MgZn7O8 (C2/m), +1% biaxial strain in the (001) plane | PET-OMAD-S (machine-learned potential) | atomic volume 9.8 A^3/atom